First-principles data

| crystal | space group | system | method | remark | result |
|---|---|---|---|---|---|
| TiSr6O8 | Fm-3m | holes in the valence band | r2SCAN + SOC | - | Seebeck coefficient at 600 K (doping 1e+18 per cm³) 804 μV/K; Seebeck coefficient at 600 K (doping 1e+19 per cm³) 605 μV/K; Seebeck coefficient at 600 K (doping 1e+20 per cm³) 407 μV/K; Seebeck coefficient at 600 K (doping 1e+21 per cm³) 212 μV/K |
| BaBiO(BO3) | Pnma | holes | r2SCAN + SOC | The holes are so heavy that they may hop rather than move in bands, which the calculation assumes | Seebeck coefficient at 600 K (doping 1e+18 per cm³) 827 μV/K; Seebeck coefficient at 600 K (doping 1e+19 per cm³) 629 μV/K; Seebeck coefficient at 600 K (doping 1e+20 per cm³) 430 μV/K; Seebeck coefficient at 600 K (doping 1e+21 per cm³) 231 μV/K |
| Sr2Ca2BiSbO | I4mm | holes | HSE06 + SOC | - | Seebeck coefficient at 600 K (doping 1e+18 per cm³) 487 μV/K; Seebeck coefficient at 600 K (doping 1e+19 per cm³) 293 μV/K; Seebeck coefficient at 600 K (doping 1e+20 per cm³) 126 μV/K |
| PtCaF6 | R-3 | holes in the valence band | HSE06 + SOC | The holes are so heavy that they may hop rather than move in bands, which the calculation assumes | Seebeck coefficient at 600 K (doping 1e+18 per cm³) 850 μV/K; Seebeck coefficient at 600 K (doping 1e+19 per cm³) 652 μV/K; Seebeck coefficient at 600 K (doping 1e+20 per cm³) 453 μV/K; Seebeck coefficient at 600 K (doping 1e+21 per cm³) 252 μV/K |
| PtHfSi | Pnma | holes in the valence band | HSE06 + SOC | - | Seebeck coefficient at 600 K (doping 1e+18 per cm³) -13 μV/K; Seebeck coefficient at 600 K (doping 1e+19 per cm³) -10 μV/K; Seebeck coefficient at 600 K (doping 1e+20 per cm³) 12 μV/K; Seebeck coefficient at 600 K (doping 1e+21 per cm³) 71 μV/K |
| AlCl3 | C2/m | conduction-band electrons | r2SCAN + SOC | - | Seebeck coefficient at 600 K (doping 1e+18 per cm³) -670 μV/K; Seebeck coefficient at 600 K (doping 1e+19 per cm³) -472 μV/K; Seebeck coefficient at 600 K (doping 1e+20 per cm³) -279 μV/K; Seebeck coefficient at 600 K (doping 1e+21 per cm³) -114 μV/K |
| Ag2SO4 | I-42m | holes in the valence band | HSE06 + SOC | - | Seebeck coefficient at 600 K (doping 1e+18 per cm³) 595 μV/K; Seebeck coefficient at 600 K (doping 1e+19 per cm³) 397 μV/K; Seebeck coefficient at 600 K (doping 1e+20 per cm³) 208 μV/K; Seebeck coefficient at 600 K (doping 1e+21 per cm³) 69 μV/K |
| MoMg3N4 | Pmn21 | conduction-band electrons | HSE06 + SOC | - | Seebeck coefficient at 600 K (doping 1e+18 per cm³) -805 μV/K; Seebeck coefficient at 600 K (doping 1e+19 per cm³) -606 μV/K; Seebeck coefficient at 600 K (doping 1e+20 per cm³) -408 μV/K; Seebeck coefficient at 600 K (doping 1e+21 per cm³) -210 μV/K |
| Sn4GeTe4Se | R3m | holes in the valence band | r2SCAN + SOC | The undoped crystal's own electrons and holes change the coefficient by 10 μV/K or more up to 10¹⁸ per cm³ at 300 K, up to 10¹⁹ at 600 K and up to 10²⁰ at 900 K, and the second set's often at heavier doping and lower temperature too. Those values, of which some even have their sign reversed, hang on the gap, and on giving electrons and holes the same relaxation time. r2SCAN usually makes a gap too narrow. HSE06 gives these bands a gap of 0.17 eV | Seebeck coefficient at 600 K (doping 1e+18 per cm³) -29 μV/K; Seebeck coefficient at 600 K (doping 1e+19 per cm³) 103 μV/K; Seebeck coefficient at 600 K (doping 1e+20 per cm³) 146 μV/K |
| Mg3CaSi4O12 | C2 | conduction-band electrons | HSE06 + SOC | - | Seebeck coefficient at 600 K (doping 1e+18 per cm³) -484 μV/K; Seebeck coefficient at 600 K (doping 1e+19 per cm³) -289 μV/K; Seebeck coefficient at 600 K (doping 1e+20 per cm³) -117 μV/K |
| BaSb2B2O7 | R32 | holes | HSE06 + SOC | - | Seebeck coefficient at 600 K (doping 1e+18 per cm³) 614 μV/K; Seebeck coefficient at 600 K (doping 1e+19 per cm³) 416 μV/K; Seebeck coefficient at 600 K (doping 1e+20 per cm³) 225 μV/K; Seebeck coefficient at 600 K (doping 1e+21 per cm³) 72 μV/K |
| tetragonal TlS | I4/mcm | conduction-band electrons | r2SCAN + SOC | The undoped crystal's own electrons and holes change the coefficient by 10 μV/K or more up to 10¹⁸ per cm³ at 600 K and up to 10¹⁹ at 900 K, and the second set's often at heavier doping and lower temperature too. Those values hang on the gap, and on giving electrons and holes the same relaxation time. r2SCAN usually makes a gap too narrow. HSE06 gives these bands a gap of 1.04 eV | Seebeck coefficient at 600 K (doping 1e+18 per cm³) -554 μV/K; Seebeck coefficient at 600 K (doping 1e+19 per cm³) -375 μV/K; Seebeck coefficient at 600 K (doping 1e+20 per cm³) -192 μV/K; Seebeck coefficient at 600 K (doping 1e+21 per cm³) -78 μV/K |
| Mg2SeS | R-3m | conduction-band electrons | HSE06 + SOC | - | Seebeck coefficient at 600 K (doping 1e+18 per cm³) -532 μV/K; Seebeck coefficient at 600 K (doping 1e+19 per cm³) -335 μV/K; Seebeck coefficient at 600 K (doping 1e+20 per cm³) -154 μV/K; Seebeck coefficient at 600 K (doping 1e+21 per cm³) -43 μV/K |
| BaSiTe3 | P-1 | conduction-band electrons | r2SCAN + SOC | The undoped crystal's own electrons and holes change the coefficient by 10 μV/K or more up to 10¹⁸ per cm³ at 900 K, and the second set's often at heavier doping and lower temperature too. Those values hang on the gap, and on giving electrons and holes the same relaxation time. r2SCAN usually makes a gap too narrow. HSE06 gives these bands a gap of 1.43 eV | Seebeck coefficient at 600 K (doping 1e+18 per cm³) -679 μV/K; Seebeck coefficient at 600 K (doping 1e+19 per cm³) -480 μV/K; Seebeck coefficient at 600 K (doping 1e+20 per cm³) -284 μV/K; Seebeck coefficient at 600 K (doping 1e+21 per cm³) -93 μV/K |
| Sn2HfF8 | C2/m | holes in the valence band | r2SCAN + SOC | - | Seebeck coefficient at 600 K (doping 1e+18 per cm³) 700 μV/K; Seebeck coefficient at 600 K (doping 1e+19 per cm³) 502 μV/K; Seebeck coefficient at 600 K (doping 1e+20 per cm³) 308 μV/K; Seebeck coefficient at 600 K (doping 1e+21 per cm³) 143 μV/K |
| ScCuSrSe2S | Cmcm | conduction-band electrons | HSE06 + SOC | - | Seebeck coefficient at 600 K (doping 1e+18 per cm³) -523 μV/K; Seebeck coefficient at 600 K (doping 1e+19 per cm³) -326 μV/K; Seebeck coefficient at 600 K (doping 1e+20 per cm³) -149 μV/K; Seebeck coefficient at 600 K (doping 1e+21 per cm³) -49 μV/K |